DFT results

PdCd in P4/mmm, tetragonal, wavelength: 633, thickness: 10 / r²SCAN / lowest of the three principal plasma energies 6.37 eV / ratio of the two largest principal plasma energies (smaller/larger) 0.73 / R(633 nm) 62 % / negative of the ratio of the real to the imaginary part of the permittivity at 633 nm 0.64 / L* value 80 / CIELAB a* 4
C36 MgNi$_2$, wavelength: 1000, thickness: 10 / r²SCAN+rVV10 / lowest of the three principal plasma energies 2.27 eV / ratio of the two largest principal plasma energies (smaller/larger) 1 / R(1000 nm) 72 % / negative of the ratio of the real to the imaginary part of the permittivity at 1000 nm 0.50 / L* value 83 / CIELAB a* 0.00
Sr$_2$Ir in Fm-3m, cubic / r²SCAN / lowest of the three principal plasma energies 3.36 eV / ratio of the two largest principal plasma energies (smaller/larger) 1 / flat-surface absorptance averaged over the solar spectrum 55 % / luminous transmittance in daylight (200 nm film) 0.00 % / negative of the ratio of the real to the imaginary part of the permittivity at 555 nm 0.00 / R(555 nm) 33 %
Y3Bi2Te in Immm / r²SCAN+rVV10 / lowest of the three principal plasma energies 3.75 eV / ratio of the two largest principal plasma energies (smaller/larger) 0.98 / flat-surface absorptance averaged over the solar spectrum 62 % / luminous transmittance in daylight (10 nm film) 39 % / negative of the ratio of the real to the imaginary part of the permittivity at 1550 nm 3.34 / R(1550 nm) 85 %
NaAg2Te2 in P-3m1 / r²SCAN / lowest of the three principal plasma energies 1.89 eV / ratio of the two largest principal plasma energies (smaller/larger) 1 / flat-surface absorptance averaged over the solar spectrum 66 % / luminous transmittance in daylight (10 nm film) 92 % / negative of the ratio of the real to the imaginary part of the permittivity at 633 nm 0.00 / R(633 nm) 10 %
FeB-type TiSi in Pnma, wavelength: 633, thickness: 10 / r²SCAN / lowest of the three principal plasma energies 2.49 eV / ratio of the two largest principal plasma energies (smaller/larger) 0.98 / R(633 nm) 52 % / negative of the ratio of the real to the imaginary part of the permittivity at 633 nm 0.00 / L* value 76 / CIELAB a* 1
BiSc2O2 in I4/mmm / r²SCAN / lowest of the three principal plasma energies 0.39 eV / ratio of the two largest principal plasma energies (smaller/larger) 1 / flat-surface absorptance averaged over the solar spectrum 50 % / luminous transmittance in daylight (20 nm film) 35 %
NbCrGe in P-62m, hexagonal, wavelength: 633, thickness: 10 / GGA-PBEsol / lowest of the three principal plasma energies 1.57 eV / ratio of the two largest principal plasma energies (smaller/larger) 0.68 / R(633 nm) 58 % / negative of the ratio of the real to the imaginary part of the permittivity at 633 nm 0.00 / L* value 83 / CIELAB a* -5
Sr$_3$Sn$_5$O$_{12}$ in Ia-3d, cubic / r²SCAN / lowest of the three principal plasma energies 1.31 eV / ratio of the two largest principal plasma energies (smaller/larger) 1 / flat-surface absorptance averaged over the solar spectrum 71 % / luminous transmittance in daylight (10 nm film) 97 % / negative of the ratio of the real to the imaginary part of the permittivity at 633 nm 0.00 / R(633 nm) 3 %
BaZr$_4$S$_8$ in R-3m, rhombohedral / r²SCAN / lowest of the three principal plasma energies 0.64 eV / ratio of the two largest principal plasma energies (smaller/larger) 1 / flat-surface absorptance averaged over the solar spectrum 69 % / luminous transmittance in daylight (10 nm film) 78 % / negative of the ratio of the real to the imaginary part of the permittivity at 633 nm 0.00 / R(633 nm) 17 %
LaSc$_2$O$_4$ in Cmcm, orthorhombic / r²SCAN / lowest of the three principal plasma energies 1.59 eV / ratio of the two largest principal plasma energies (smaller/larger) 0.44 / flat-surface absorptance averaged over the solar spectrum 64 % / luminous transmittance in daylight (20 nm film) 83 %
CuZr$_4$S$_8$ in F-43m, cubic / r²SCAN / lowest of the three principal plasma energies 2.38 eV / ratio of the two largest principal plasma energies (smaller/larger) 1 / flat-surface absorptance averaged over the solar spectrum 70 % / luminous transmittance in daylight (200 nm film) 0.00 % / negative of the ratio of the real to the imaginary part of the permittivity at 555 nm 0.00 / R(555 nm) 37 %
Pr$_4$AsSe$_3$ in I4/mmm, tetragonal / r²SCAN+rVV10 / lowest of the three principal plasma energies 3.91 eV / ratio of the two largest principal plasma energies (smaller/larger) 1 / flat-surface absorptance averaged over the solar spectrum 42 % / luminous transmittance in daylight (10 nm film) 83 % / negative of the ratio of the real to the imaginary part of the permittivity at 633 nm 0.53 / R(633 nm) 33 %
ScIr$_3$B$_2$ in P6/mmm, hexagonal, wavelength: 633, thickness: 10 / GGA-PBEsol / lowest of the three principal plasma energies 3.78 eV / ratio of the two largest principal plasma energies (smaller/larger) 1 / R(633 nm) 46 % / negative of the ratio of the real to the imaginary part of the permittivity at 633 nm 0.00 / L* value 74 / CIELAB a* -1
HfTi$_2$N$_3$ in Immm, orthorhombic / r²SCAN / lowest of the three principal plasma energies 6.13 eV / ratio of the two largest principal plasma energies (smaller/larger) 0.88 / flat-surface absorptance averaged over the solar spectrum 24 % / luminous transmittance in daylight (10 nm film) 69 % / negative of the ratio of the real to the imaginary part of the permittivity at 633 nm 3.46 / R(633 nm) 85 %
Sc$_2$GeO$_2$ in I4/mmm, tetragonal / r²SCAN+rVV10 / lowest of the three principal plasma energies 0.64 eV / ratio of the two largest principal plasma energies (smaller/larger) 1 / flat-surface absorptance averaged over the solar spectrum 44 % / luminous transmittance in daylight (10 nm film) 84 % / negative of the ratio of the real to the imaginary part of the permittivity at 633 nm 0.00 / R(633 nm) 66 %
SnSbSe$_3$ in R3m, rhombohedral, wavelength: 633, thickness: 10 / r²SCAN+rVV10 / lowest of the three principal plasma energies 2.98 eV / ratio of the two largest principal plasma energies (smaller/larger) 1 / R(633 nm) 50 % / negative of the ratio of the real to the imaginary part of the permittivity at 633 nm 0.00 / L* value 76 / CIELAB a* -1
YZr$_2$N$_3$ in P-3m1, trigonal / r²SCAN / lowest of the three principal plasma energies 5.39 eV / ratio of the two largest principal plasma energies (smaller/larger) 1 / flat-surface absorptance averaged over the solar spectrum 24 % / luminous transmittance in daylight (10 nm film) 80 % / negative of the ratio of the real to the imaginary part of the permittivity at 633 nm 4.16 / R(633 nm) 87 %
Sc$_2$HfN$_3$ in Immm, orthorhombic, wavelength: 633, thickness: 10 / GGA-PBEsol / lowest of the three principal plasma energies 5.70 eV / ratio of the two largest principal plasma energies (smaller/larger) 0.98 / spectral width of the transparent region above the lowest plasmon frequency 0.46 eV / R(633 nm) 21 % / negative of the ratio of the real to the imaginary part of the permittivity at 633 nm 0.07 / L* value 39
Y$_6$TaO$_{12}$ in R-3, rhombohedral / r²SCAN+rVV10 / lowest of the three principal plasma energies 0.53 eV / ratio of the two largest principal plasma energies (smaller/larger) 1 / flat-surface absorptance averaged over the solar spectrum 88 % / luminous transmittance in daylight (10 nm film) 95 % / negative of the ratio of the real to the imaginary part of the permittivity at 1064 nm 0.00 / R(1064 nm) 8 %
PrSbTe in P4/nmm, wavelength: 555, thickness: 200 / GGA-PBEsol / lowest of the three principal plasma energies 1.78 eV / ratio of the two largest principal plasma energies (smaller/larger) 1 / R(555 nm) 38 % / negative of the ratio of the real to the imaginary part of the permittivity at 555 nm 0.00 / L* value 67.8 / CIELAB a* -6
UNiIr$_2$ in P4/mmm, tetragonal, wavelength: 633, thickness: 10 / r²SCAN / lowest of the three principal plasma energies 2.91 eV / ratio of the two largest principal plasma energies (smaller/larger) 1 / R(633 nm) 51 % / negative of the ratio of the real to the imaginary part of the permittivity at 633 nm 0.00 / L* value 79 / CIELAB a* -3
Lu$_2$AsTe in R-3m, rhombohedral, wavelength: 633, thickness: 10 / r²SCAN / lowest of the three principal plasma energies 3.14 eV / ratio of the two largest principal plasma energies (smaller/larger) 1 / R(633 nm) 24 % / negative of the ratio of the real to the imaginary part of the permittivity at 633 nm 0.00 / L* value 59 / CIELAB a* -3
Zr$_4$TaC$_4$ in I4/m, tetragonal, wavelength: 633, thickness: 10 / GGA-PBEsol / lowest of the three principal plasma energies 3.36 eV / ratio of the two largest principal plasma energies (smaller/larger) 1 / R(633 nm) 46 % / negative of the ratio of the real to the imaginary part of the permittivity at 633 nm 0.00 / L* value 73 / CIELAB a* 3
dihafnium selenide (Hf$_2$Se) in Pnnm, orthorhombic, wavelength: 633, thickness: 10 / r²SCAN+rVV10 / lowest of the three principal plasma energies 1.60 eV / ratio of the two largest principal plasma energies (smaller/larger) 0.51 / R(633 nm) 51 % / negative of the ratio of the real to the imaginary part of the permittivity at 633 nm 0.00 / L* value 76 / CIELAB a* 0.00
Nd$_2$IrAg in P2$_1$/m, monoclinic, wavelength: 350, thickness: 10 / GGA-PBEsol / lowest of the three principal plasma energies 3.43 eV / ratio of the two largest principal plasma energies (smaller/larger) 0.94 / R(350 nm) 51 % / negative of the ratio of the real to the imaginary part of the permittivity at 350 nm 0.245 / L* value 77 / CIELAB a* -1
Al$_3$Se$_4$ in P-43m, cubic, wavelength: 633, thickness: 10 / GGA-PBEsol / lowest of the three principal plasma energies 3.93 eV / ratio of the two largest principal plasma energies (smaller/larger) 1 / spectral width of the transparent region above the lowest plasmon frequency 1.11 eV / R(633 nm) 4 % / negative of the ratio of the real to the imaginary part of the permittivity at 633 nm 0.00 / L* value 38
LiCaPb in P-6m2, hexagonal, wavelength: 633, thickness: 10 / r²SCAN / lowest of the three principal plasma energies 2.60 eV / ratio of the two largest principal plasma energies (smaller/larger) 0.98 / R(633 nm) 45 % / negative of the ratio of the real to the imaginary part of the permittivity at 633 nm 0.00 / L* value 76 / CIELAB a* -7
Li$_2$Sr$_3$Nb$_4$O$_{13}$ in I4/mmm, tetragonal / r²SCAN+rVV10 / lowest of the three principal plasma energies 0.08 eV / ratio of the two largest principal plasma energies (smaller/larger) 1 / flat-surface absorptance averaged over the solar spectrum 56 % / luminous transmittance in daylight (10 nm film) 99 % / negative of the ratio of the real to the imaginary part of the permittivity at 633 nm 0.00 / R(633 nm) 1 %
LiSc$_3$O$_4$ in Pm-3m, cubic / r²SCAN / lowest of the three principal plasma energies 5.62 eV / ratio of the two largest principal plasma energies (smaller/larger) 1 / flat-surface absorptance averaged over the solar spectrum 24 % / luminous transmittance in daylight (20 nm film) 55 %
Ca$_2$ScO$_3$ in Immm, orthorhombic / r²SCAN / lowest of the three principal plasma energies 3.87 eV / ratio of the two largest principal plasma energies (smaller/larger) 0.99 / flat-surface absorptance averaged over the solar spectrum 41 % / negative of the ratio of the real to the imaginary part of the permittivity at 1550 nm 5.70 / R(1550 nm) 94 % / difference in %R between polarizations (λ = 1550 nm) 4 points
BaTaO$_3$ in Pm-3m, cubic / r²SCAN / lowest of the three principal plasma energies 4.84 eV / ratio of the two largest principal plasma energies (smaller/larger) 1 / flat-surface absorptance averaged over the solar spectrum 39 % / luminous transmittance in daylight (10 nm film) 85 % / negative of the ratio of the real to the imaginary part of the permittivity at 633 nm 1.67 / R(633 nm) 58 %